{"compound": "MgAl₂Te₄(100)", "space_group": "I4̄", "system": "against: water", "method": "band alignment (HSE06, as a correction to r²SCAN+rVV10)", "remark": "about 0.4 eV less on a face of like energy", "HSE06 driving force for water oxidation at pH 7 [eV]": 1.44}